According to PET-OMAD-S (machine-learned potential), Ag9InGaBi [P3m1] has a ΔHf of 0.0 eV/atom. At the PBEsol level, CuPt-ordered In0.5Ga0.5Sb [No. 160] (+1% uniaxial strain along [11-20]) shows a strain energy per atom of 0.562 meV atom⁻¹ and a σ_uniaxial (tensile > 0) of 0.578 GPa.